Calculated properties

Compound & System & Functional & Local moment μ(SiCl) (within atomic spheres, t = 129.03 fs) [Bohr magnetons] & Local moment μ(SiCl) (within atomic spheres, t = 159.54 fs) [Bohr magnetons] & Local moment μ(SiCl) (within atomic spheres, t = 194.42 fs) [Bohr magnetons] \\
\hline
H-terminated Si₀.₅Ge₀.₅(100)-(2×1), one H per dimer atom, with Cl replacing H at 6.5 nm⁻² & recoil ejection of SiCl from the surface, single trajectory, recoil energy 7.543 eV, whole SiCl group kicked along the outward surface normal, 3 Si–Ge bonds to the surface, group's Si atom 2.03 Å below the topmost atom, 1.22 nm² cell, 0 K & r2SCAN molecular dynamics & 0.19 & 0.18 & 0.25 \\